Computed values

SnS₃ [#123]; HSE06; volume 20.2 Å³/atom
D022 NbAl₃; optB88-vdW; energy of formation -0.43 eV/atom
Ba₂CuAuO₄ [#12]; PBEsol; lowest optical phonon at the zone centre (negative if imaginary) 37.91 cm⁻¹
Rb₂GaScO₄ [#10]; r2SCAN+D3(BJ); computed smallest direct gap 3.800 eV